Crystal  Space group  System  Theory  Result  lab value
TlIn11(PF6)12  P-3m1  -  DFT-r2SCAN  V/N 15.0 Å3/atom  -
Mg4MnTe4Se  #82  -  r²SCAN+rVV10  formation enthalpy -1.00 eV atom⁻¹  -
Bi15ScZr16O56  R-3m  -  DFT-r2SCAN  theoretical density 7.37 g/cm³; E_hull (compound itself excluded from the hull) 73 meV per atom; atomisation energy per atom 5.90 eV atom⁻¹  -
CuAu3  Pm-3m  -  DFT-r2SCAN  formation enthalpy -0.02 eV atom⁻¹  CuAu3 (phase not stated): formation enthalpy -16.1 kJ/mol (298 K)
antiperovskite Mg3AsN  -  -  DFT-r2SCAN  theoretical VBM–CBM gap 2.08 eV  -
ilmenite-type NaNbO3(0001) surface  -  -  DFT (LDA)  surface energy 0.48 J m⁻²  -
strontium thulium oxide SrTm2O4  #62  -  DFT-r2SCAN  elastic shear modulus 77 GPa; E-modulus 195 GPa  -
C5N4  #161  -  DFT-r2SCAN  optical dielectric constant calculated with r2SCAN 2.53  -
Pt4Cu3  R3  -  r²SCAN+rVV10  bulk elastic modulus 233 GPa  -
La-Pd-Ga compound La3Pd6Ga2  #229  -  DFT-r2SCAN  elastic shear modulus 38 GPa; E-modulus 98 GPa  -
Zr3GeC2  #194  -  DFT-HSE06  theoretical VBM–CBM gap 0.00 eV  -
2H-WS2  P63/mmc  Mn on W's site  r²SCAN+rVV10, against HSE06's band edges  donor level below the CBM 1.34 eV; acceptor ionization energy ΔEA from the valence band edge 0.91 eV; energy separation between the deepest defect level and the nearest band edge 0.67 eV  -
CoSbSe  #198  -  r²SCAN+rVV10  formation enthalpy -0.29 eV atom⁻¹  -
ThCr2Si2-type NpCo2Si2  -  -  DFT-r2SCAN  theoretical density 9.27 g/cm³; E_hull (compound itself excluded from the hull) -64 meV per atom; atomisation energy per atom 5.23 eV atom⁻¹; N(EF) 0.51 per eV per atom  -
zirconium tin oxide ZrSnO3  #148  -  DFT-HSE06  theoretical VBM–CBM gap 2.96 eV  -
magnesium rhodium germanide MgRh2Ge  #225  (110) facet  DFT-r2SCAN  WF 4.41 eV  -